AgPtO2 (space group P2/m) by r2SCAN meta-GGA -> density 10.31 g/cm³, energy above competing phases 42 meV/atom, cohesive energy 4.00 eV/atom
La₅Te₇ (space group P1̄, #2) by r2SCAN+rVV10 -> density 5.60 g/cm³, energy above competing phases 80 meV/atom, cohesive energy 5.02 eV/atom, states at Fermi level 0.34 per eV per atom
Sr₇Mg₁₆MnP₁₆ (space group Cm, #8) by r2SCANh -> density 2.83 g/cm³, energy above competing phases 22 meV/atom
Ta₁₁PtSi₂₄ (space group C2, #5) by r2SCAN meta-GGA -> density 9.19 g/cm³, energy above competing phases 57 meV/atom, cohesive energy 6.10 eV/atom, states at Fermi level 0.24 per eV per atom
rock-salt UN by DFT (PBEsol) -> density 15.03 g/cm³, energy above competing phases -124 meV/atom, states at Fermi level 2.04 per eV per atom; vs lab value: density 14.3 g/cm³ (298 K)
ErVO₃ (space group Pnma, #62) by r2SCAN+U -> density 8.05 g/cm³
CaV₃O₈ (space group C2/m, #12) by r2SCAN meta-GGA -> density 3.34 g/cm³, energy above competing phases 23 meV/atom, cohesive energy 5.99 eV/atom
hexagonal BaFeO₃ by r2SCAN+rVV10 -> density 6.49 g/cm³, energy above competing phases 17 meV/atom, cohesive energy 5.46 eV/atom, states at Fermi level 0.21 per eV per atom; vs lab value: BaFeO3 (perovskite type): density 6.303 g/cm³ (X-ray cell volume)
Ca₄Sb₂S (space group I4̄2d, #122) by r2SCAN+rVV10 -> density 3.71 g/cm³, energy above competing phases 68 meV/atom, cohesive energy 4.01 eV/atom
PrGa4 (space group Imma) by r2SCAN meta-GGA -> density 6.97 g/cm³, energy above competing phases 58 meV/atom, states at Fermi level 0.34 per eV per atom
La₆Sn₃O₂ (space group Cmmm, #65) by r2SCAN+rVV10 -> density 6.13 g/cm³, energy above competing phases 165 meV/atom, cohesive energy 5.36 eV/atom, states at Fermi level 0.55 per eV per atom
Zr₂Be₁₇ (space group R3̄m, #166) by r2SCAN+rVV10 -> density 3.13 g/cm³, energy above competing phases -26 meV/atom, cohesive energy 4.36 eV/atom, states at Fermi level 0.16 per eV per atom; vs lab value: density 3.08 g/cm³ (X-ray)
Zr₂Mo₃Co (space group P6₃/mmc, #194) by r2SCAN meta-GGA -> density 8.52 g/cm³, energy above competing phases 76 meV/atom, cohesive energy 5.59 eV/atom, states at Fermi level 0.81 per eV per atom
Rh15Te16 (space group P2/m) by r2SCAN meta-GGA -> density 9.35 g/cm³, energy above competing phases 42 meV/atom, cohesive energy 4.17 eV/atom, states at Fermi level 0.56 per eV per atom
ScTaN₂ (space group R3̄m, #166) by r2SCAN meta-GGA -> density 9.75 g/cm³, energy above competing phases 149 meV/atom, cohesive energy 7.09 eV/atom, states at Fermi level 0.31 per eV per atom
Ti₄FeZn (space group P4/mmm, #123) by r2SCAN meta-GGA -> density 5.75 g/cm³, energy above competing phases 20 meV/atom, cohesive energy 4.29 eV/atom, states at Fermi level 0.59 per eV per atom